- Ta2WVTe8 in P3m1, +1.6% biaxial strain in the (0001) plane, other dimensions held: HSE06 hybrid DFT calculated band-gap energy 0.00 eV
- tetragonal CaPtRuSi2 in I-4m2: HSE06 hybrid DFT calculated band-gap energy 0.00 eV
- NiSiS in Pca21: DFT (PBEsol) calculated band-gap energy 0.31 eV
- tetragonal As3KZn4 in P4/mmm: HSE06 hybrid DFT calculated band-gap energy 0.79 eV
- tetragonal Nb2Ta5 in I4/mmm, (001) plane strained biaxially by -4.5%: rMS-RPBEl calculated band-gap energy 0.00 eV
- C7H9N in C2/c, at 3 GPa: B1WC calculated band-gap energy 4.49 eV
- cubic Cs2I6LiY in Fm-3m, +1% [110] uniaxial strain: WC calculated band-gap energy 2.93 eV
- trigonal BeNa2P2Pb in P3m1, (0001) plane strained biaxially by -1%: HSE06 hybrid DFT calculated band-gap energy 0.75 eV
- InScGe2O7 in C2/m: revPBE0 calculated band-gap energy 5.56 eV
- orthorhombic Al4Cu2Rh in Cmmm: HSEsol calculated band-gap energy 0.00 eV
- Pt4SiGe in Pmn21: LAK calculated band-gap energy 0.00 eV
- InB3N4 in Amm2: mTASK calculated band-gap energy 1.55 eV
- orthorhombic SiZr in Cmmm, fixed TaSi cell: optB88-vdW calculated band-gap energy 0.00 eV; vs lab value: unstrained SiZr (B27, Pnma): band gap 0 eV (metallic, no gap)
- CaNiF6 in R-3, +3.6% biaxial strain in the (11-20) plane: HSE06 hybrid DFT calculated band-gap energy 4.27 eV
- Ba2AuN in R-3m: B1WC calculated band-gap energy 1.19 eV
- triclinic GeMg4N8Sn3 in P1: DFT (PBEsol) calculated band-gap energy 1.43 eV
- cubic CuNi4Sc in F-43m: HSE06 hybrid DFT calculated band-gap energy 0.00 eV
- rhombohedral CIN in R3m, at 1 GPa: DFT-LDA calculated band-gap energy 3.75 eV
- orthorhombic CO2 in Pbcn, at 3 GPa: GW (G0W0@HSE06) calculated band-gap energy 10.88 eV
- triclinic C12H4I4Te2S4 in P-1: HSE06+D3(BJ) calculated band-gap energy 1.28 eV
- orthorhombic Cu2Ta in Fmmm: mBEEF calculated band-gap energy 0.00 eV
- NiAs-type NbS in P63/mmc, at 7.5 GPa: HSE12s calculated band-gap energy 0.00 eV
- V4AuAlB2 in P-6m2, on the lattice of V4AuAlC2: HSE06 hybrid DFT calculated band-gap energy 0.00 eV
- orthorhombic CoMo3Pt4 in Cmm2, fixed Mo3Ru4Co cell: DFT (PBEsol) calculated band-gap energy 0.00 eV